DFT results

| Formula | Case | Functional | W–O interatomic distance (3 closest O neighbours) [angstrom] | W–O bond-stretching force constant (3 nearest O neighbours) [eV/Å²] | Interatomic distance r between W and its 4th–6th closest O atoms [angstrom] | W–O stretching force constant for the 4th to 6th nearest O atoms [eV/Å²] |
|---|---|---|---|---|---|---|
| sapphire (Al2O3) | tungsten substituting for aluminum, neutral, 3 unpaired electrons | DFT-r2SCAN | 2.04 | 14.4 | 2.09 | 10.8 |